First-principles data

A-type lanthanum oxide, (Hf$_\text{La}$ + Hf$_\text{La}$) complex, charge +1, spin 1/2, about C1 symmetry, nucleus: Hf with 6 O at 2.10 to 2.15 Å, part of the defect, 3.96 Å from the atom with the most spin / DD-PBE0 on HSE06 geometries (remark: this charge is never the stable one) / spin-up minus spin-down electron count in the atom's Voronoi cell: 0.005 electrons
sapphire (alumina), (C$_\text{Al}$ + F$_\text{O}$) complex, charge +3, spin 1/2, about C1 symmetry, nucleus: F with 2 Al at 1.86 to 1.87 Å, part of the defect, 2.78 Å from the atom with the most spin / PBEsol on HSE06 geometries / spin-up minus spin-down electron count in the atom's Voronoi cell: 0.000 electrons